{"formula": "B2 FeRh (110) surface", "sg": "Pm-3m", "case": "10.6 Å thin film", "xc": "optB88-vdW", "remark": "doubtful: it includes the strain energy of another functional's geometry", "surface energy γ [J m⁻²]": 2.21}
{"formula": "Si4GeC3", "sg": "P-43m", "xc": "GGA-PBE", "remark": "doubtful", "DOS within ~0.4 eV of E_F [states/eV per atom]": 0.115}
{"formula": "HfSSe", "sg": "C2/m", "case": "2D slab, 2 monolayers", "xc": "LDA", "calculated E_g (direct) [eV]": 0.619}
{"formula": "In2NP", "sg": "P3m1", "case": "(11-20) surface, 7.8 Å film", "xc": "GGA-PBE", "VBM depth below vacuum [eV]": 5.26}